DFT results

With WC, we obtain for Cs$_{2}$RbTlPd$_{2}$S$_{4}$ (Cm) (+3.38% shear strain between [001] and [010]) a theoretical direct band gap of 1.244 eV. Calculations on zircon lutetium orthovanadate (+1% uniaxial strain along [110]) with DFT-PBEsol yield an E$_{strained}$ − E$_{unstrained}$ of 0.303 meV atom⁻¹ and a uniaxial stress σ (positive in tension) of 0.775 GPa. With DFT (r2SCAN), we obtain for ordered CdAl$_{1.5}$In$_{0.5}$O$_{4}$ (R$\bar{3}$m) a harmonic mean of the directional hole effective masses of 1.763 m0, a highest Γ-point phonon frequency of the simulation cell of 724.0 cm⁻¹ and an energy relative to the composition-weighted average of CdAl$_{2}$O$_{4}$ and CdIn$_{2}$O$_{4}$ in their Fd$\bar{3}$m forms of 19.00 meV atom⁻¹. Calculations on NaLuO2 (P63/mmc) (at 6 GPa) with DFT-PBEsol yield a minimum optical phonon frequency ω$_{min}$ at the Γ point (imaginary modes negative) of 41.27 cm⁻¹, a direction-averaged optical dielectric constant of 3.771, a mean long-wavelength refractive index of 1.942 and a refractive index difference n$_{e}$ − n$_{o}$ of -0.267. With DFT-PBEsol, we obtain for Ag$_{2}$CdPbS$_{4}$ (I$\bar{4}$2m) a G$_{H}$ of 13.90 GPa, an E$_{VRH}$ of 38.67 GPa, a c$_{11}$ of 68.67 GPa, a c$_{12}$ of 54.36 GPa, a c$_{13}$ of 54.31 GPa and a c$_{33}$ of 69.61 GPa. Calculations on ordered Sc$_{0.5}$In$_{0.5}$N (I4$_{1}$/amd) (+1.5% biaxial strain in the (001) plane) with rev-vdW-DF2 yield an E$_{strained}$ − E$_{unstrained}$ of 4.567 meV atom⁻¹ and a direction-averaged in-plane stress σ$_{ip}$ (positive for tension) of 4.151 GPa. With DFT (r2SCAN), we obtain for ordered Sc$_{0.375}$In$_{0.375}$Al$_{0.25}$N (P2/m) a static relative permittivity of 49.5. With hybrid DFT (HSE06), we obtain for CuZnGe (F$\bar{4}$3m) a ΔE$_{f}$ of 0.04 eV atom⁻¹. With DFT (r2SCAN), we obtain for BaZnSi$_{2}$N$_{4}$ (I$\bar{4}$) a ΔE$_{f}$ of -0.88 eV atom⁻¹. Calculations on RuNiP (P$\bar{6}$2m) with DFT (r2SCAN) (remark: without LO-TO splitting) yield a highest optical phonon frequency at Γ of 418 cm⁻¹. Calculations on YRh$_{2}$Zn$_{3}$ (P6/mmm) with BLYP yield a volume of 17.5 Å³ per atom. With HSE06+D3(BJ), we obtain for ordered HfSSe$_{0.5}$Te$_{0.5}$ (P3m1) a theoretical electronic band gap of 0.00 eV. Calculations on TaNbSi$_{3}$C$_{5}$ (P3m1) (at 3 GPa) with DFT-PBEsol yield a volume of 11.6 Å³ per atom. With DFT (r2SCAN), we obtain for Sr3AuN (Pm-3m) an average DOS within approximately ±0.2 eV of the Fermi level of 0.519 states/eV per atom, an unscreened plasma energy averaged over polarisation directions of 3.182 eV and a bulk resistivity × MFP, directional mean of 24.55 10⁻¹⁶ Ω m². Calculations on Mo$_{3}$PtGeSi$_{3}$ (P4mm) (on the lattice of Ru3PtGeSi3) with AM05 yield an average DOS within approximately ±0.2 eV of the Fermi level of 0.708 states/eV per atom. With DFT-PBEsol, we obtain for CoNiCuSn$_{2}$ (P3m1) a volume of 15.4 Å³ per atom.